* Si(100)-(2×1), with one NH2 and one H on each dimer, and every NH2 on the same side of the row, etch step (*Si)2(*SiH)Si(NH2) + HF(g) → (*Si)(*SiH)SiF(NH2) + *SiH (HF breaking the Si-Si back bond), 1.18 nm² cell: r2SCAN+rVV10 (remark: the product has a lower form) change in the cell's outward dipole (with the products adsorbed, from the surface before the step) 0.00 e Å
* Ge(110) surface with each topmost Ge atom bonded to one H atom, etch step (*Ge)(*GeH)2GeH + HF(g) → (*Ge)(*GeH)2GeF + H2(g) (HF replacing H), simulation box with 1.36 nm² in-plane area: r2SCAN+rVV10 change in the cell's outward dipole (at the transition state, from the surface before the step) -0.06 e Å, Hirshfeld charge of the reacting Ge atom (at the transition state) 0.17 e, Hirshfeld charge of the reacting F atom (at the transition state) -0.22 e, change in the cell's outward dipole (after the step, with any gaseous product gone, from the surface before the step) -0.16 e Å
* OH-terminated α-quartz SiO₂(0001) (geminal silanols, 9.7 OH/nm²), etch step (*O)2Si(OH)2 + H2O(g) + NH3(g) → (*O)Si(OH)3 + *OH + NH3(g) (H2O breaking the Si-O back bond, with NH3 as the proton's relay), simulation box with 1.44 nm² in-plane area: r2SCAN+rVV10 change in the cell's outward dipole (after the step, with any gaseous product gone, from the surface before the step) 0.15 e Å
* Si(001) 2x1 (rest of the surface covered with H), reaction SnCl2(g) → SnCl2* (addition to dangling bonds; the Sn atom bridges the two sites) at the two atoms of one dimer (bare Ge and bare Ge), simulation box cross-sectional area: 2.36 nm2: r2SCAN+rVV10 change in the cell's outward dipole (with the products adsorbed, from the surface before the step) -0.49 e Å